First-principles data

We ran r²SCAN+SOC on Au substituting for Hg (next to 2 Se and 2 Te) in Hg3SeTe2 (Imm2) (1 in 15) (remark: doubtful: it includes the strain energy of another functional's geometry) and found that its substitution energy E_sub is 0.85 eV.
We ran HSE on Sb incorporated on the Sn sublattice (SbSn) in SrSnGeO₅ (C2/c) (site fraction 1/4) and found that its substitution energy E_sub is 2.37 eV.